{"formula": "CdZnO2", "sg": "R3m", "case": "under an applied pressure of 6 GPa", "xc": "DFT-PBEsol", "relative change in volume ΔV/V0 [%]": -4.575}
{"formula": "PtGe2", "sg": "Pnnm", "case": "+4.5% shear strain between [010] and [100]", "xc": "DFT-PBE", "DOS within ~0.2 eV of EF [states/eV per atom]": 0.366, "energy relative to the unstrained structure [meV per atom]": 8.691, "shear stress component [GPa]": 3.323}
{"formula": "Pb2ZrHfO6", "sg": "R3m", "xc": "DFT-PBE", "calculated lowest direct bandgap [eV]": 3.102}
{"formula": "cubic SrVO3", "case": "under an applied pressure of 12 GPa", "xc": "DFT-r2SCAN", "remark": "doubtful", "net magnetization [μ_B/atom]": 0.19}
{"formula": "Ga5As3Sb2", "sg": "Cm", "expt.": "GaAs0.6Sb0.4 (alloy, F-43m): band gap 0.95 eV (298 K, E0 transition; flash-evaporated films and bulk samples, optical measurement)", "xc": "PBE0", "calculated band gap [eV]": 1.54}
{"formula": "La3Ti2RuO9", "sg": "P4/mmm", "xc": "DFT-PBEsol", "DOS within ~0.4 eV of EF [states/eV per atom]": 0.350}
{"formula": "Sc4InN5", "sg": "Immm", "case": "+1.5% biaxial strain parallel to (100)", "xc": "PET-OMat-S+D3(BJ) (machine-learned potential)", "cell volume per atom [A^3/atom]": 11.8}
{"formula": "GeSi7C8", "sg": "R3m", "xc": "SevenNet-l3i5 (machine-learned potential)", "lowest optical phonon frequency at Γ (imaginary shown as negative) [cm-1]": 81.88}
{"formula": "In4C2Ge", "sg": "R3m", "xc": "r²SCAN+rVV10", "DOS within ~0.2 eV of EF [states/eV per atom]": 0.231}
{"formula": "PbHg2SeTe2", "sg": "Imm2", "xc": "DFT-r2SCAN", "cell volume per atom [A^3/atom]": 37.1}
{"formula": "TiTaB2", "sg": "R-3m", "case": "constrained to the TiTaC2 lattice", "xc": "DFT-PBEsol", "DOS within ~0.2 eV of EF [states/eV per atom]": 0.309, "Fermi velocity averaged over the Fermi surface [10⁵ m/s]": 7.455}
{"formula": "AsCu3", "sg": "Pm-3m", "xc": "r²SCAN+SOC", "remark": "doubtful", "density of states at the Fermi level [states/eV per atom]": 0.282, "Fermi velocity averaged over the Fermi surface [10⁵ m/s]": 9.448}
{"formula": "FeNi", "sg": "R-3m", "expt.": "Fe0.5Ni0.5 (alloy, Fm-3m): ordered moment 2.6 μB (for Fe, neutron diffraction and magnetometry)", "xc": "DFT-PBE", "DOS within ~0.2 eV of EF [states/eV per atom]": 0.904, "Fermi velocity averaged over the Fermi surface [10⁵ m/s]": 3.470, "spin polarisation in the vicinity of the Fermi level [%]": -60.83, "maximum local spin moment [μB]": 2.531}
{"formula": "YScSi2O7", "sg": "C2", "case": "+0.8% biaxial strain parallel to (100)", "xc": "GW (G0W0@PBE)", "calculated lowest direct bandgap [eV]": 7.731}
{"formula": "Zr10CrSb5", "sg": "I422", "case": "+1% uniaxial strain along [110]", "xc": "revPBE", "calculated band gap [eV]": 0.00}
{"formula": "Pb3Ge5", "sg": "Pm", "xc": "DFT-PBE", "cell volume per atom [A^3/atom]": 31.1}